DFT results

Formula; Space group; Case; Theory; Remark; Electron work function [eV]
Ag₃CuIn(100) surface; #62; 10.5 Å slab; DFT (LDA); -; 4.65
Mo5Ir4Rh; P4/mmm; (110) surface, 3.9 Å film; DFT-PBEsol; -; 4.63
Nb₈Fe(010) surface; #69; 14.5 Å slab; DFT-HSE06; -; 3.88
BaSrBiF₂(100) surface; #107; 6.2 Å slab; DFT-PBEsol; -; 2.76
AlAsO₄ (aluminum orthoarsenate); #65; (100) facet, 9.0 Å slab; vdW-DF3-opt1; -; 7.75
Pd₂AgSb; -; (110) thin film, ca. 9 Å thick, in the ordered crystal's own setting; DFT-r2SCAN; -; 4.56
Sc₃Pt₂Ag₃(101̄0) surface; #189; 6.3 Å slab; DFT-HSE06; -; 3.61
MoRuNi; -; (010) thin film, ca. 8 Å thick, in the ordered crystal's own setting; DFT-r2SCAN; -; 4.83
Ca₂Ag(110) surface; #62; 3.5 Å slab; DFT-r2SCAN; -; 2.69
Ti₂NbGe₂(100) surface; #127; 13.6 Å slab; DFT-PBEsol; -; 4.20
Cs₂PdTe₂(100) surface; #71; 6.1 Å slab; DFT-PBEsol; -; 2.85
VRu₃(101̄0) surface; #194; 14.0 Å slab; DFT-HSE06; -; 4.61
GdNiO₃ (gadolinium nickelate); #62; (100) facet, 8.2 Å slab; DFT-r2SCAN; -; 5.81
ScRhCoSi2; I-4m2; (100) surface, 5.8 Å film; DFT-PBEsol; -; 4.52
In3Se4; C2/m; (110) surface, 11.4 Å film; DFT-PBEsol; -; 4.64
FeCoGa(100) surface; #107; 4.3 Å slab; DFT-HSE06; doubtful; 3.72
InAlS2; I4/mcm; (100) surface, 11.7 Å film; SCAN+rVV10; -; 5.29
Hf₂TiMoN₂(010) surface; #38; 14.9 Å slab; HISS; -; 3.73
C54 RuAl₂(001) surface; -; 6.6 Å slab; TASK; -; 4.13
PdCo₂Ge₂(101) surface; #127; 8.8 Å slab; optB88-vdW; doubtful; 4.56
Ba₂YS₃(010) surface; #12; 18.9 Å slab; r2SCAN+rVV10+SOC; -; 2.40
CaY₃(101̄1) surface; #194; 8.5 Å slab; DFT-HSE06; -; 2.98
La₃CoGa₃Sn₂(101̄0) surface; #189; 19.2 Å slab; DFT-r2SCAN; -; 3.06
Rh6CoPt2; -; (100) film, about 11 Å thick (on the ordered crystal's own axes), with Cu for the outermost Rh; HISS; doubtful; 4.49
CoCu4Al5; C2/m; (100) surface, 15.0 Å film; WC; -; 4.20
Cu₃Sn(112̄0) surface; #194; 13.7 Å slab; DFT-PBEsol; -; 4.54
Ti₆RhNi₅(100) surface; #12; 12.7 Å slab; BEEF-vdW; -; 4.11
VMoTaO6; P-421m; (100) surface, 9.5 Å film; WC; -; 4.82
Fe3As; Pm-3m; (111) surface, 6.2 Å film; r2SCAN+rVV10; -; 4.57
Ta₄MnSi(101) surface; #124; 7.8 Å slab; TASK; -; 3.85
W3CrB4; Imm2; (010) surface, 7.7 Å film; DFT (LDA); -; 4.71
Fe₄CoGa(101) surface; #123; 10.8 Å slab; HSE12s; -; 3.75